Simulation summary

compound; symmetry; functional; remark; net magnetic moment [μB/atom]
tantalum nitride; R-3m; r2SCAN; -; 0.0
PtHf7V8W4O48; P1; r2SCAN; -; 0.0
CdAl3PbAs5; P1; r2SCAN; -; 0.0
BaPtSe3; Pnma; r2SCAN; -; 0.0
TaW17MoS35; Cm; r2SCAN+rVV10; -; 0.0
Y2SeS2; Pnma; HSE06+D3; -; 0.0
K2SbOF5; Cm; r2SCAN+rVV10; -; 0.0
Tc2Fe; I4/mmm; OFR2; the magnetic order is undecided; 1.0
Zr6Al6Sn2C9; P-3m1; r2SCAN+rVV10; -; 0.0
KHf4Ta2N9; P-1; r2SCAN; -; 0.0
V3AuC2; R-3m; r2SCAN; -; 0.0
Li2ThGe2; I4/mmm; r2SCAN; -; 0.0
NaCdIn3(P2S6)3; R3; r2SCAN+rVV10; -; 0.0
HfSeS; R3m; vdW-DF-cx; -; 0.0
K2TaNCl4; P4mm; r2SCAN+rVV10; -; 0.0
LaFe4Au3O12; Im-3; r2SCAN+U; -; 0.0
Ca2CuH5; Ama2; r2SCAN+rVV10; -; 0.0
Hf2N3H2; P63/mmc; r2SCAN+D4; the magnetic order is undecided; 0.1
Ca3Cr2O8; R-3c; r2SCAN; -; 0.2
CsSc3Ta2W2O16; C2/c; HSE06; -; 0.0
Cs2Ca6Au2PbSb3; I4mm; r2SCAN+rVV10; -; 0.0
ZnGe4(AsO4)6; R-3; r2SCAN+rVV10; -; 0.0
RbNaCaLu4O8; P21/m; r2SCAN; -; 0.0
zinc pyroarsenate; P21/c; r2SCAN; -; 0.0